First-principles data

At the r²SCAN+rVV10 level, V_W in free-standing monolayer WSi$_2$N$_4$ (remark: a further charge may be stable) shows a preferred charge state when the Fermi level lies at the middle of the band gap of -1 e.

At the r²SCAN with semicore states level, a Ga atom (bonded to 4 O at 1.78 to 1.90 Å) in low-density amorphous InGaZnO$_4$ (5.53 g/cm³) (defect-free, quenched sample 5) (remark: such values missed their lab check; a learned potential made the glass) shows a ⁷¹Ga QCC (C_Q) of 19.3 MHz.

At the HSE06 ΔSCF on r²SCAN geometries level, the Mg$_{Zn}$ defect in wurtzite ZnO (charge 0, atom: O with 1 Mg at 1.95 Å and 3 Zn at 1.97 to 1.98 Å, 2.0 Å from the defect) (remark: such values missed their lab check) shows an O 1s core-level shift relative to the perfect crystal of -0.07 eV.

According to PBEsol on HSE06 geometries, a Ga vacancy with added H (charge -2; 2.9 Å into the amorphous InGaZnO4 from the interface; nearest its centre are H at 0.7 Å, O at 1.3 Å and O at 1.7 Å) in a stack of a-SiO$_2$/a-InGaZnO$_4$ stack (remark: atoms' shifts narrowly missed their lab check; one small model of the interface; includes a wider rearrangement of the stack) has an initial-state contribution to the defect-induced O 1s binding-energy shift of an atom 1.3 Å from the defect's center of -0.09 eV, an initial-state contribution to the defect-induced O 1s binding-energy shift of an atom 1.7 Å from the defect's center of -0.96 eV, an initial-state contribution to the defect-induced Zn 2p binding-energy shift of an atom 2.3 Å from the defect's center of -0.32 eV, an initial-state contribution to the defect-induced O 1s binding-energy shift of an atom 2.5 Å from the defect's center of -0.60 eV, an initial-state contribution to the defect-induced In 3d binding-energy shift of an atom 2.7 Å from the defect's center of 0.09 eV and an initial-state contribution to the defect-induced O 1s binding-energy shift of an atom 2.7 Å from the defect's center of -1.04 eV.

According to r2SCAN, a Zr$_{Hf}$-H$_{i}$ pair in monoclinic HfO$_2$ (charge +1) (remark: such values missed their lab check) has an O 1s E$_B$(defective) − E$_B$(pristine) in the initial-state picture for an atom 1.2 Å from the defect centre of 1.82 eV, an O 1s E$_B$(defective) − E$_B$(pristine) in the initial-state picture for an atom 1.8 Å from the defect centre of 0.26 eV, an initial-state chemical shift of the O 1s binding energy with respect to the defect-free host, averaged over 2 atoms located 2.1 Å from the center of the defect of 0.27 eV, an O 1s E$_B$(defective) − E$_B$(pristine) in the initial-state picture for an atom 2.6 Å from the defect centre of 0.32 eV, an O 1s E$_B$(defective) − E$_B$(pristine) in the initial-state picture for an atom 2.7 Å from the defect centre of 0.32 eV and an O 1s E$_B$(defective) − E$_B$(pristine) in the initial-state picture for an atom 3.1 Å from the defect centre of 0.33 eV.

According to r²SCAN+rVV10, a neutral In atom on Al's site in AlN(11-20) (clean surface) (1.07 nm² cell) (remark: this method missed its lab check) has a segregation energy from the fifth atomic layer to the top atomic layer (negative if favourable) of -0.73 eV, a segregation energy from the fifth atomic layer to the second atomic layer (negative if favourable) of -0.04 eV, a segregation energy from the fifth atomic layer to the third atomic layer (negative if favourable) of -0.12 eV and a segregation energy from the fifth atomic layer to the fourth atomic layer (negative if favourable) of 0.03 eV.

According to rev-vdW-DF2//r²SCAN+rVV10, the reaction N-AlEt2* + N2H4 → N-AlEt(NHNH2)* + C2H6 (co-reactant's ligand exchange; following N-H* + AlEt3 → N-AlEt2* + C2H6; the grafted Al is bonded to one N and one NH2 of the surface) on AlN(10-10), with one NH2 on each top Al and one H on each top N (0.93 nm² cell) (remark: r2SCAN+rVV10 missed its lab check on barriers) has a surface reaction barrier from the adsorbed reactant, E$_{act}$ of 1.30 eV, an energy of the transition state above the separated reactants of 0.81 eV and a reverse barrier from the adsorbed products of 1.97 eV.

According to HSE06//r²SCAN+rVV10, initially clean bixbyite Y$_2$O$_3$(111) after adsorption of 3.1 HF/nm² (1.94 nm² cell) has a vacuum level offset between the modified and unmodified surfaces (modified minus unmodified), referenced to the bulk-like region of the slab of -0.77 eV.

According to HSE06-D3(BJ)//r²SCAN+rVV10 with a CCSD(T) cluster correction, the reaction O-H* + MoCl5 → O-MoCl4* + HCl (first ligand exchange) on hydroxylated α-cristobalite SiO$_2$(101) with 4.9 single silanols per nm² (1.63 nm² cell) (remark: not checked against measurements) has an E$_{ads}$ before reaction (negative = bound) of -1.05 eV, a ΔE$_{rxn}$ from the separated reactants to the separated products of -0.83 eV, an energy of the adsorbed products relative to the separated reactants, before desorption of -1.11 eV and a desorption energy of the gas-phase product of 0.28 eV.

At the LDA level, Ba-doped m-HfO$_2$ (P21/c), 3.12 cat% Ba, with 1.56% compensating O vacancies (clamped to the polar phase's (111) plane at +1% biaxial strain, in its own lowest orientation, one quasi-random Hf31BaO63 cell) (remark: not checked against measurements) shows a computed E$_g$ (counting any defect levels) of 3.9 eV.

According to rev-vdW-DF2, the band of the umbrella of CH3 bonded to N (mixed with the antisymmetric deformation of CH3 bonded to N; 7 modes per cell) at the reacting site after the step Si-H* + Hf(NMe2)4 → Si-Hf(NMe2)3* + HNMe2 on H:Si$_{0.5}$Ge$_{0.5}$(100)-2×1 with both atoms of every dimer singly H-terminated (1.2 nm² cell) (remark: one random arrangement of the alloy; the product may have lower forms) has an ω$_{harm}$ (intensity-weighted mean) of 1406 cm^-1.

At the B3LYP-D4/C-PCM level, the aqueous cleavage of the Al-O bond of [Al(OH)3-OSi(OH)3]⁻ (a cluster model of a silicate of Al) by H2O2 (keeping its O-O bond) (3 further explicit waters, etchant at 1 mol/L, a path on which the metal first binds the new group) (remark: this method missed its lab check; the metal has fewer neighbors than in many solids, so may react far more easily than its film; the metal may hold too few waters; ωB97M-V's barriers on metals are below measured ones; forms with a further bridge, which can be much lower, were left out) shows a rise in G at 25 °C evaluated between the same two points as the ωB97M-V barrier of 78.0 kJ/mol.

According to B2GP-PLYP-D3(BJ)//ωB97X-D3(BJ), the gas-phase DEA reaction InFI + e⁻ → InF⁻ + I (remark: not checked against measurements) has a 0 K thermochemical limit for the reaction of 0.57 eV.

According to ωB97M-V//ωB97X-D3(BJ), the gas-phase dissociative ionization e⁻ + BCl(NMe2)2 → BCl(NMe2)⁺ + NMe2 + 2 e⁻ (remark: not checked against measurements) has a 0 K thermochemical limit for the reaction of 11.10 eV.

According to ωB97M-V//ωB97X-D3(BJ), gaseous TaCl3(OEt) (name: trichloro(ethoxo)tantalum) has a Ta(5d) character of the hole left by vertical ionisation of 66 %, a Cl(3p) character of the hole left by vertical ionisation of 18 %, a Ta(6s) character of the hole left by vertical ionisation of 7 %, a share of the vertical-ionization hole orbital not accounted for by the isolated atoms' occupied shells of 6 % and a r$_{rms}$ of the orbital vacated on vertical ionisation of 1.6 Å.

At the scalar-relativistic r²SCAN level, a free pair of neutral yttrium and molybdenum atoms (lowest electronic state found) shows a highest occupied molecular orbital (HOMO) energy at r = 0.7 Å of -4.02 eV, a highest occupied molecular orbital (HOMO) energy at r = 0.8 Å of -4.40 eV, a highest occupied molecular orbital (HOMO) energy at r = 0.9 Å of -5.01 eV, a highest occupied molecular orbital (HOMO) energy at r = 1 Å of -5.62 eV, a highest occupied molecular orbital (HOMO) energy at r = 1.1 Å of -4.93 eV and a highest occupied molecular orbital (HOMO) energy at r = 1.2 Å of -4.64 eV.